Computed values

crystal; space group; case; functional; result
ScInAl2N4; C2/m; +0.8% biaxial strain in the (100) plane; DFT (r2SCAN); "min. optical phonon freq. at Γ (imag. as negative) 166.7 cm⁻¹; mean κ_lat (T = 300 K) 11.39 W/m·K; average κL at 300 K (isotopically pure) 11.39 W/m·K"
InNbO4; I-4m2; -; RPA@r2SCAN; heat of formation -2.33 eV atom⁻¹